Computed values

Within PBEsol+DMFT, the neutral F interstitial (F(i)) in trigonal MoNbSeTe3 (P3m1) (24-atom supercell) is found to have a largest paramagnetic-state d-shell local moment at long times of 0.308 μB and a maximum instantaneous local moment of a d shell of 1.795 μB.